DFT results

| crystal | space group | method | result |
|---|---|---|---|
| C5H9Cl4FeN2 | P21 | r2SCAN+rVV10 | distance to the next valence band of its spin 0.01 eV |
| TiAg3F7 | R3m | DFT (r2SCAN) | electron effective mass 0.72 electron masses |
| Dy2CuGe6 | Amm2 | DFT (r2SCAN) | formation energy -0.45 eV per atom |
| GaY | Pm-3m | DFT (r2SCAN) | unscreened plasma energy of free electrons 4.23 eV; lowest plasmon 13.63 eV; interband onset 0.48 eV; plasmonic quality −ε1/ε2 at 633 nm 0.10; sunlight absorbed by an opaque piece 39 %; daylight through a 10 nm film 15 % |
| C6H14N2O2Si | P-1 | r2SCAN + SOC | valence spin splitting 0.00 meV; valence spin splitting coefficient α 0.00 eV Å; conduction spin splitting 0.00 meV; conduction spin splitting coefficient α 0.00 eV Å |
| InZn2Mg2 | Cmmm | DFT (r2SCAN) | resistivity times mean free path along worst axis 10.0 ×10⁻¹⁶ Ω m² |
| Eu3AuO6 | P-1 | DFT (r2SCAN) | elastic constant (C24) -7.8 GPa; elastic constant (C25) -9.2 GPa; elastic constant (C26) 13.7 GPa; elastic constant (C34) -3.4 GPa; elastic constant (C35) -25.3 GPa; elastic constant (C36) 3.0 GPa |
| TiLa2N3 | C2/c | DFT (r2SCAN) | mean Bader charge (La) 1.72 e; mean Bader charge (Ti) 1.82 e; mean Bader charge (N) -1.75 e |
| Ga2Cs4S5 | P-1 | r2SCAN+rVV10 | nearest neighbours (Ga–S) 2.23 Å; nearest neighbours (Cs–S) 3.26 Å |
| Co2NiMgO6 | P-1 | r2SCAN+U shifted to the HSE06 gap | calculated onset above band gap 0.11 eV; onset of direct absorption at 10 per μm 2.22 eV; direct absorption at 589 nm 0.00 per μm; efficiency of an ideal solar cell 0.5 μm thick by direct absorption 18.9 % |
| ZnCoSrP | P4/nmm | r2SCAN+rVV10 | nearest neighbours (Co–P) 2.20 Å; nearest neighbours (Zn–Zn) 2.66 Å; nearest neighbours (Sr–P) 3.09 Å |
| ThCr2Si2-type Co2LaP2 | - | DFT (r2SCAN) | band centre from the Fermi level (filled shells, P 3p) -4.46 eV |